First-principles data

- TiMoCN [P3m1], on the lattice of ZrMoCN: rev-vdW-DF2 near-Fermi-level density of states (DOS, window half-width ≈ 0.2 eV) 1.023 states/eV per atom, Fermi-surface average of v_F 2.215 10⁵ m/s
- shandite Ni3Sn2S2, +1% biaxial strain in the (10-10) plane, other dimensions held: PBEsol near-Fermi-level density of states (DOS, window half-width ≈ 0.2 eV) 0.523 states/eV per atom, energy relative to the unstrained structure 1.982 meV atom⁻¹, avg. in-plane stress (+ = tension) 2.028 GPa
- rocksalt ZrN, +1.5% uniaxial strain along [001]: revPBE near-Fermi-level density of states (DOS, window half-width ≈ 0.2 eV) 0.347 states/eV per atom, Fermi-surface average of v_F 9.771 10⁵ m/s, energy relative to the unstrained structure 3.791 meV atom⁻¹, uniaxial stress (+ tensile, − compressive) 6.489 GPa
- 1T-PtSe2 [P-3m1]: LDA near-Fermi-level density of states (DOS, window half-width ≈ 0.2 eV) 0.252 states/eV per atom, Fermi-surface average of v_F 4.771 10⁵ m/s
- PbGe7 [Pmm2]: r2SCAN+SOC near-Fermi-level density of states (DOS, window half-width ≈ 0.2 eV) 0.064 states/eV per atom
- Ni3GaBi [P-6m2]: LDA near-Fermi-level density of states (DOS, window half-width ≈ 0.2 eV) 0.638 states/eV per atom
- Ni3Cu3Sn2 [Pmm2], +2.4% biaxial strain in the (001) plane: PBE near-Fermi-level density of states (DOS, window half-width ≈ 0.2 eV) 0.503 states/eV per atom
- RhPt2 [P-3m1]: r²SCAN near-Fermi-level density of states (DOS, window half-width ≈ 0.2 eV) 1.836 states/eV per atom, Fermi-surface average of v_F 3.633 10⁵ m/s
- PtMg2 [Fm-3m]: PBE near-Fermi-level density of states (DOS, window half-width ≈ 0.2 eV) 0.294 states/eV per atom, Fermi-surface average of v_F 9.733 10⁵ m/s, modulus of rigidity (Hill average) 25.40 GPa, Young's modulus E in the Hill approximation 67.90 GPa, elastic stiffness coefficient c11 109.3 GPa, elastic stiffness coefficient c12 49.08 GPa
- TiZr2NbN4 [Cmmm], on the lattice of HfZr2NbN4: PBEsol near-Fermi-level density of states (DOS, window half-width ≈ 0.2 eV) 0.438 states/eV per atom
- NbRu2Ir [Fm-3m]: rSCAN near-Fermi-level density of states (DOS, window half-width ≈ 0.2 eV) 1.898 states/eV per atom, Fermi-surface average of v_F 2.456 10⁵ m/s
- Mn2PtPd5 [P4/mmm]: LDA near-Fermi-level density of states (DOS, window half-width ≈ 0.2 eV) 1.109 states/eV per atom, spin polarization P close to the Fermi level 11.93 %, largest local spin magnetic moment μ_spin 3.700 Bohr magnetons
- Hf2ZrTiN4 [Cmmm]: PBEsol near-Fermi-level density of states (DOS, window half-width ≈ 0.2 eV) 0.352 states/eV per atom
- MnCo6Pt [P4/mmm]: PBEsol near-Fermi-level density of states (DOS, window half-width ≈ 0.2 eV) 1.594 states/eV per atom, spin polarization P close to the Fermi level -16.87 %, largest local spin magnetic moment μ_spin 1.518 Bohr magnetons
- WGeSi [I4mm]: LDA near-Fermi-level density of states (DOS, window half-width ≈ 0.2 eV) 0.191 states/eV per atom, Fermi-surface average of v_F 4.661 10⁵ m/s
- TaVS5 [I4mm], at 1.5 GPa: rev-vdW-DF2 near-Fermi-level density of states (DOS, window half-width ≈ 0.2 eV) 0.565 states/eV per atom
- Hf3MoN2 [Amm2]: TPSS near-Fermi-level density of states (DOS, window half-width ≈ 0.2 eV) 0.457 states/eV per atom
- LaAl2 [Cmmm]: PBE+D3(BJ) near-Fermi-level density of states (DOS, window half-width ≈ 0.2 eV) 0.601 states/eV per atom
- Cs2CdHgH6 [Fm-3m]: LDA (VWN) near-Fermi-level density of states (DOS, window half-width ≈ 0.2 eV) 0.140 states/eV per atom
- MoGeSi [Cmcm], -1% biaxial strain in the (010) plane: PBE near-Fermi-level density of states (DOS, window half-width ≈ 0.2 eV) 0.148 states/eV per atom, energy relative to the unstrained structure 4.005 meV atom⁻¹, avg. in-plane stress (+ = tension) -4.324 GPa
- Zn3P2 [Pn-3m]: PBE+D3 (remark: doubtful) near-Fermi-level density of states (DOS, window half-width ≈ 0.2 eV) 0.124 states/eV per atom
- MnNiInSn [F-43m]: PBE near-Fermi-level density of states (DOS, window half-width ≈ 0.2 eV) 0.467 states/eV per atom, Fermi-surface average of v_F 4.623 10⁵ m/s, spin polarization P close to the Fermi level 15.06 %, largest local spin magnetic moment μ_spin 3.576 Bohr magnetons
- RuCo3Ni2 [Pmmm]: WC near-Fermi-level density of states (DOS, window half-width ≈ 0.2 eV) 1.311 states/eV per atom, spin polarization P close to the Fermi level -29.65 %, largest local spin magnetic moment μ_spin 1.677 Bohr magnetons
- HfTi8 [Amm2], +2% biaxial strain in the (001) plane: PBEsol near-Fermi-level density of states (DOS, window half-width ≈ 0.2 eV) 0.985 states/eV per atom, energy relative to the unstrained structure 8.551 meV atom⁻¹, avg. in-plane stress (+ = tension) 4.441 GPa